Ag₂Cu₂TeO₆ (110) surface [#12], Cu-terminated, with 2 O beneath, from the bulk band edges by HSE06 -> electron affinity 4.0 eV
quadruple perovskite CaCu3Mn4O12 [Im-3], (310) surface, ending in O over 2 Mn (out of Cu2Mn2) and O, from the bulk band edges by r2SCAN -> electron affinity 5.3 eV